DFT results

compound  space group  system  functional  remark  result
ordered Sn$_{0.5}$Si$_{1.5}$GeC  R3m  -  PBEsol  -  a-axis length 3.603 Å; unit-cell edge length c 36.10 Å
InAl$_{2}$P$_{2}$As  P3m1  (11-20) face, 8.0 Å film  revTPSS  -  ionization potential 5.4 eV
indium(III) phosphide (InP)  -  (110)-oriented film, about 8 Å thick, with As for the outermost P  PW91  -  electron affinity (EA) 3.8 eV
B2 IrAl  -  (1 1 0) face, 10.6 Å film  PBEsol  -  specific surface energy 2.1 J/m^2
Al$_{3}$PAs$_{2}$  I-4m2  sulfur at the phosphorus position, 1 in 5  SCAN  -  computed maximum bandgap in the neighbourhood of the Fermi energy 1.783 eV; computed occupied-unoccupied gap 0.000 eV
CuSnO$_{2}$  P4mm  freestanding sheet, 2 layers  rev-vdW-DF2  doubtful  work function Φ 5.4 eV
Nb2Ti2CN3  I4/mmm  -  MACE-MPA-0 (machine-learned potential)  -  polycrystalline shear modulus in the Voigt-Reuss-Hill approximation 149.5 GPa; Hill-averaged Young's modulus 381.1 GPa; highest Γ-point phonon frequency of the simulation cell 643.0 1/cm; energy of mixing ΔE$_{mix}$ (reference states: NbTiN$_{2}$ and NbTiC$_{2}$, both in space group P4/mmm) -18.75 meV atom⁻¹; Poisson's ratio (Voigt–Reuss–Hill average) 0.274; longitudinal wave velocity of the polycrystalline aggregate 8.422 km/s
Mg$_{4}$CoNi  C222  -  PBEsol  -  near-Fermi-level density of states (DOS, window half-width ≈ 0.4 eV) 0.727 states/eV per atom; DOS spin polarization near E$_{F}$ -32.42 %; largest local spin magnetic moment μ$_{spin}$ 0.813 Bohr magnetons; energy of mixing ΔE$_{mix}$ (reference states: Mg$_{2}$Ni and Mg$_{2}$Co, both in space group P6222) 24.01 meV atom⁻¹
ordered TiPtGe$_{0.5}$Si$_{0.5}$  R3m  (11-20) face, 4.2 Å film  MACE-MPA-0+D3(BJ) (machine-learned potential)  -  specific surface energy 2.2 J/m^2
ScCuTe$_{2}$  P3m1  (11-20) face, 8.5 Å film  HSE03  -  ionization potential 5.4 eV
ordered InP$_{0.25}$As$_{0.5}$Sb$_{0.25}$  Pm  -  PBEsol  -  ΔH$_{f}$ -0.1 eV/atom
Al$_{3}$Zn  Pm-3m  (1 1 1) face, 11.6 Å film  PET-MAD-S 1.6 (machine-learned potential)  -  specific surface energy 0.9 J/m^2